Simulation summary

MnRu2 [C2/m]
functional: r²SCAN
average Bader charge of Mn: 0.61 e
average Bader charge of Ru: -0.30 e

C8H10N2 [P21/c]
functional: r²SCAN+rVV10
average Bader charge of C: 0.28 e
average Bader charge of H: 0.05 e
average Bader charge of N: -1.33 e

Cs2HfCl8 [C2/m]
functional: r²SCAN+rVV10
average Bader charge of Cs: 0.89 e
average Bader charge of Hf: 2.50 e
average Bader charge of Cl: -0.54 e

C10H8BrNO3 [P21]
functional: r²SCAN+rVV10
average Bader charge of C: 0.27 e
average Bader charge of H: 0.11 e
average Bader charge of O: -0.98 e
average Bader charge of N: -0.66 e
average Bader charge of Br: -0.01 e